DFT results

compound & symmetry & system & measured & functional & remark & result \\
\hline
CuAl2PN4 & Pmn21 & (230) surface & - & r2SCAN+rVV10 & - & surface energy 2.22 J m⁻² \\
KZn7Pd7NbF48 & P1 & - & - & r2SCAN0 & - & formation energy -2.12 eV/atom \\
In2Se3 (diindium triselenide) & R3m & - & In2Se3 (phase not stated): density = 5.7 g/cm³, cohesive energy = 3.05 eV per atom (heats of formation) & r²SCAN & - & D_calc 5.44 g/cm3; ΔE vs. competing phases -20 meV/atom; cohesive energy 3.16 eV/atom \\
SnSb2Te & R3m & - & - & r2SCAN+rVV10 & - & D_calc 6.38 g/cm3; ΔE vs. competing phases 19 meV/atom; cohesive energy 2.99 eV/atom; electronic density of states at the Fermi level N(EF) 0.04 per eV per atom \\
Ti3MoGe4Sb4 & C2/m & (001) facet, slab: large & - & r²SCAN & - & F adsorption energy (r2SCAN) -0.61 eV \\
HgAl2SiAs4 & I-42m & - & - & G₀W₀@r2SCAN (with r2SCAN's spin-orbit coupling added) & - & theoretical minimum direct band gap (G0W0+SOC) 1.94 eV; theoretical difference between the direct and fundamental band gaps (G0W0+SOC) 0.00 eV \\
Y3InSe5 & P21/m & - & - & HSE06 & - & theoretical lowest direct bandgap 1.56 eV \\
CuGaCOCl4 & P-1 & (102) facet & - & r2SCAN+rVV10 & perhaps lowered by a distortion & surface energy 0.33 J m⁻² \\
Ac5Ni6Rh4B10C5 & I-4m2 & (114) facet, no spin & - & r²SCAN & - & surface energy 1.44 J m⁻² \\
Ti12V24CuC30 & C2/m & no spin & - & r²SCAN & - & volume 10.1 Å^3/atom \\
Ba3GeI2 & C2/m & - & - & HSE06 & - & theoretical band-gap energy 0.63 eV \\
In3PS3 & Pmn21 & - & - & r2SCAN+rVV10 & - & shear modulus μ 15 GPa; modulus of elasticity 39 GPa \\